Simulation summary

1. SeZn: AM05+U theoretical energy band gap 1.89 eV; vs experiment: band gap = 2.7 eV (p-type)
2. rock-salt CHf, biaxial ε_∥ = +1%, (001) plane: DFT (r2SCAN) intrinsic resistivity at 300 K 14.2 μΩ-cm; vs experiment: unstrained CHf (cubic, Fm-3m): resistivity = 40 μΩ cm (293 K)
3. hcp Zn, +1.2% uniaxial deformation along [112̄0]: DFT (PBEsol) intrinsic resistivity at 300 K 5.8 μΩ-cm; vs experiment: unstrained Zn (cph, P63/mmc): resistivity = 5.9 μΩ cm
4. GaAl2P3 (I-4m2), +1.6% uniaxial strain along [001], other dimensions held: r²SCAN+D3(BJ) m_e* 0.34 m_e